Calculated properties

| Crystal | Space group | System | Theory | Remark | Result |
|---|---|---|---|---|---|
| Ti | P63/mmc | N trapped at a vacancy, N next to 6 Ti | PBEsol on rescaled r2SCAN geometries | not checked against measurements; a site further from the vacancy may bind it more | vacancy trapping energy of interstitial nitrogen neglecting zero-point energy (positive when trapping is favorable) -0.11 eV; zero-point-corrected vacancy binding energy E_bind of interstitial N (ZPE from r2SCAN, positive when binding is favorable) -0.11 eV |
| V (vanadium) | Im-3m, No. 229 | N at a vacancy trap site, N next to 5 V | r²SCAN | not checked against measurements; run without spin, though r2SCAN would give the crystal moments; a site further from the vacancy may bind it more | vacancy trapping energy of interstitial nitrogen neglecting zero-point energy (positive when trapping is favorable) -0.15 eV; ZPE-corrected binding energy of interstitial nitrogen to the vacancy (positive for attraction) -0.14 eV |
| W (tungsten) | Im-3m, No. 229 | N at a vacancy trap site, N next to 5 W | r2SCAN+rVV10 on rescaled r2SCAN geometries | not checked against measurements | vacancy trapping energy of interstitial nitrogen neglecting zero-point energy (positive when trapping is favorable) 2.69 eV; zero-point-corrected vacancy binding energy E_bind of interstitial N (ZPE from r2SCAN, positive when binding is favorable) 2.70 eV |
| Al (aluminum) | Fm-3m, No. 225 | N at a vacancy trap site, N next to 4 Al | RPBE on rescaled r2SCAN geometries | not checked against measurements; a site further from the vacancy may bind it more | vacancy trapping energy of interstitial nitrogen neglecting zero-point energy (positive when trapping is favorable) -0.03 eV; zero-point-corrected vacancy binding energy E_bind of interstitial N (ZPE from r2SCAN, positive when binding is favorable) -0.03 eV |
| Pt (platinum) | Fm-3m, No. 225 | N at a vacancy trap site, N next to 4 Pt | PBEsol on rescaled r2SCAN geometries | not checked against measurements; run without spin, though r2SCAN would give the crystal moments; a site further from the vacancy may bind it more | vacancy trapping energy of interstitial nitrogen neglecting zero-point energy (positive when trapping is favorable) 0.12 eV; zero-point-corrected vacancy binding energy E_bind of interstitial N (ZPE from r2SCAN, positive when binding is favorable) 0.12 eV |
| TiSi2 (titanium disilicide) | Fddd, No. 70 | N bound to the Si vacancy, N next to 1 Si and 3 Ti | PBEsol on rescaled r2SCAN geometries | not checked against measurements | vacancy trapping energy of interstitial nitrogen neglecting zero-point energy (positive when trapping is favorable) 1.26 eV; zero-point-corrected vacancy binding energy E_bind of interstitial N (ZPE from r2SCAN, positive when binding is favorable) 1.29 eV |
| Ir | Fm-3m | N trapped at a vacancy, N next to 3 Ir | r2SCAN+rVV10 on rescaled r2SCAN geometries | not checked against measurements | vacancy trapping energy of interstitial nitrogen neglecting zero-point energy (positive when trapping is favorable) 0.92 eV; zero-point-corrected vacancy binding energy E_bind of interstitial N (ZPE from r2SCAN, positive when binding is favorable) 0.97 eV |
| NiAl (nickel monoaluminide) | Pm-3m, No. 221 | N bound to the Ni vacancy, N next to 1 Ni and 4 Al | PBEsol on rescaled r2SCAN geometries | not checked against measurements | vacancy trapping energy of interstitial nitrogen neglecting zero-point energy (positive when trapping is favorable) 0.95 eV; zero-point-corrected vacancy binding energy E_bind of interstitial N (ZPE from r2SCAN, positive when binding is favorable) 0.95 eV |